Compound	Case	Method	Remark	Minimum energy thermochemically required for the reaction at 0 K [eV]
the gas-phase dissociative ionization e⁻ + SiH3(NSi2H6) → SiH3⁺ + NSi2H6 + 2 e⁻	-	B2GP-PLYP-D3(BJ)//ωB97X-D3(BJ)	not checked against measurements	12.72
electron-attachment-induced cleavage of vapor-phase GeHCl into neutral GeCl and the atomic hydrogen anion	-	B2GP-PLYP-D3(BJ)//ωB97X-D3(BJ)	not checked against measurements	2.19
dipolar dissociation (DD) channel e⁻ + AlClBr → Cl⁻ + [AlBr]⁺ + e⁻ (gas phase)	-	PBE0-D3(BJ)//ωB97X-D3(BJ)	not checked against measurements	8.56
the gas-phase dissociative electron attachment e⁻ + ReOF3 → ReF3⁻ + O	-	r²SCAN-D4//ωB97X-D3(BJ)	not checked against measurements	4.78
gas-phase dissociative electron attachment e⁻ + HfMeF3 → HfMeF2 + F⁻	-	r²SCAN-D4//ωB97X-D3(BJ)	not checked against measurements	3.81
gas-phase dissociative ionization e⁻ + InMe2(AsH3) → InMe2 + AsH3⁺ + 2 e⁻	-	ωB97M-V//ωB97X-D3(BJ)	not checked against measurements	9.87
gas-phase dissociative electron attachment e⁻ + AlCl2(NHtBu) → AlCl2⁻ + NHtBu	-	r²SCAN-D4//ωB97X-D3(BJ)	not checked against measurements	1.92
gas-phase dissociative ionization e⁻ + MoO(NMe2) → MoO + NMe2⁺ + 2 e⁻	-	ωB97M-V//ωB97X-D3(BJ)	not checked against measurements; a ground state's spin is unsure; the ion is taken intact, though it has a lower isomer	12.38
gas-phase dissociative ionization e⁻ + ScCp → Sc + Cp⁺ + 2 e⁻	-	ωB97M-V//ωB97X-D3(BJ)	not checked against measurements	11.74
electron-attachment-induced cleavage of vapor-phase AlH(OH) into neutral Al(OH) and the atomic hydrogen anion	-	PBE0-D3(BJ)//ωB97X-D3(BJ)	not checked against measurements	0.93
gas-phase dissociative electron attachment e⁻ + SiF3(OiPr) → SiF3 + OiPr⁻	-	ωB97M-V//ωB97X-D3(BJ)	not checked against measurements	3.77
gas-phase dissociative electron attachment e⁻ + Al(iPr)Cl → AlCl⁻ + iPr	-	B2GP-PLYP-D3(BJ)//ωB97X-D3(BJ)	not checked against measurements	0.97
the gas-phase dissociative ionization e⁻ + PhOMe → C7H7O (SMILES [CH2]Oc1ccccc1) + H⁺ + 2 e⁻	parent molecule: anisole	r²SCAN-D4//ωB97X-D3(BJ)	-	17.53
gas-phase dissociative electron attachment e⁻ + GeMeBr3 → GeMeBr2 + Br⁻	-	ωB97M-V//ωB97X-D3(BJ)	not checked against measurements	0.03
gas-phase dissociative electron attachment e⁻ + MoMeCl → MoMe⁻ + Cl	-	r²SCAN-D4//ωB97X-D3(BJ)	not checked against measurements	3.69
dissociative electron ionisation of isolated Ni(CO)(N2) (products: Ni(N2), CO⁺, 2 e⁻)	-	ωB97M-V//ωB97X-D3(BJ)	not checked against measurements	16.29
dissociative electron ionisation of isolated AlH(NH2) (products: AlH, NH2⁺, 2 e⁻)	-	PBE0-D3(BJ)//ωB97X-D3(BJ)	not checked against measurements	14.22
gas-phase electron-impact dissociative ionization e + TaCl5(C2H4) → TaCl5⁺ + C2H4 + 2e	-	r²SCAN-D4//ωB97X-D3(BJ)	not checked against measurements	10.34
dipolar dissociation (DD) channel e⁻ + HCOCl → O⁻ + [CHCl]⁺ + e⁻ (gas phase)	-	CCSD(T)//ωB97X-D3(BJ)	not checked against measurements	15.44
dipolar dissociation (DD) channel e⁻ + CF3I → F⁻ + [CF2I]⁺ + e⁻ (gas phase)	-	PBE0-D3(BJ)//ωB97X-D3(BJ)	not checked against measurements	9.91
dipolar dissociation (DD) channel e⁻ + CHFI → F⁻ + [CHI]⁺ + e⁻ (gas phase)	-	PBE0-D3(BJ)//ωB97X-D3(BJ)	not checked against measurements	10.28
gas-phase EI fragmentation CH3Cl + e⁻ → [CH3]⁺ + Cl + 2e⁻	-	CCSD(T)//ωB97X-D3(BJ)	-	13.30
electron-attachment-induced cleavage of vapor-phase CH3I into neutral CH3 and the atomic iodine anion	-	B2GP-PLYP-D3(BJ)//ωB97X-D3(BJ)	not checked against measurements	-0.64
gas-phase dissociative ionization e⁻ + ZnEt(nPr) → ZnEt⁺ + nPr + 2 e⁻	-	ωB97M-V//ωB97X-D3(BJ)	not checked against measurements	9.83
electron-attachment-induced cleavage of vapor-phase SbO(OH)2 into neutral Sb(OH)2 and the atomic oxygen anion	-	r²SCAN-D4//ωB97X-D3(BJ)	not checked against measurements	1.93
the gas-phase dissociative electron attachment e⁻ + MgH(NH2) → Mg(NH2)⁻ + H	-	PBE0-D3(BJ)//ωB97X-D3(BJ)	not checked against measurements	1.81
gas-phase electron-impact dissociative ionization e + Si(NH2)3 → Si(NH2)2⁺ + NH2 + 2e	-	PBE0-D3(BJ)//ωB97X-D3(BJ)	not checked against measurements	10.56
the gas-phase dissociative electron attachment e⁻ + TaCl4(NHMe) → TaCl4 + NHMe⁻	-	PBE0-D3(BJ)//ωB97X-D3(BJ)	not checked against measurements	3.10
electron-impact ion-pair formation from gas-phase Mo(C6H6)(CO)2 producing Mo(C6H6)(CO)⁻ and CO⁺	-	r²SCAN-D4//ωB97X-D3(BJ)	not checked against measurements	15.35
the gas-phase dissociative ionization e⁻ + SiHF2Cl → SiF2Cl⁺ + H + 2 e⁻	-	ωB97M-V//ωB97X-D3(BJ)	not checked against measurements	12.60
gas-phase dissociative electron attachment e⁻ + MoCp2Br → MoCp2⁻ + Br	-	B2GP-PLYP-D3(BJ)//ωB97X-D3(BJ)	not checked against measurements	2.39
the gas-phase ion-pair formation e⁻ + Si(iBu)F2 → SiF2⁻ + iBu⁺ (rearranged) + e⁻	-	r²SCAN-D4//ωB97X-D3(BJ)	not checked against measurements	7.76